{"formula": "Zr4S5Se3", "case": "2D slab, +0.8% biaxial strain in its plane", "xc": "LDA", "remark": "doubtful", "mean electron effective mass [m_e]": 0.44}
{"formula": "Ba2HfPbO6", "sg": "P4/mmm", "xc": "PW91", "mean electron effective mass [m_e]": 0.17}
{"formula": "BaNCTeCl", "sg": "P2_1/m, monoclinic", "case": "+2.4% biaxial strain in the (100) plane", "xc": "PBE", "mean electron effective mass [m_e]": 1.78}
{"formula": "lead pyrophosphate", "sg": "P2_1/c, monoclinic", "xc": "PBE", "remark": "doubtful", "mean electron effective mass [m_e]": 0.86}
{"formula": "GeHf2O6", "sg": "C2, monoclinic", "case": "+1.2% biaxial strain in the (100) plane", "xc": "PBE", "mean electron effective mass [m_e]": 0.64}
{"formula": "copper(I) sulfide", "sg": "Pn-3m, cubic", "xc": "WC", "mean electron effective mass [m_e]": 0.23}
{"formula": "thortveitite-type indium germanate", "sg": "C2/m, monoclinic", "xc": "PBE+D3", "mean electron effective mass [m_e]": 0.22}
{"formula": "Co2SbAsS2", "sg": "P2_1, monoclinic", "case": "-1.6% biaxial strain in the (001) plane", "xc": "PBE", "remark": "doubtful", "mean electron effective mass [m_e]": 3.44}